DFT results

r²SCAN+rVV10 gives a surface Pt atom (bonded to 9 Pt, and to N of the adsorbate; 0.2 Å above the adsorbate-free surface's top heavy atom) beside reacted NF3 (split into FN (on Pt) and 2 × F (on Pt)) on clean (111) surface of platinum (coverage 0.94 per nm²) (remark: other products may be lower) a Pt-Pt bond length (min) of 2.78 angstrom, a longest Pt-Pt bond distance of 2.95 angstrom and a bond length between surface Pt and adsorbate N of 1.82 angstrom.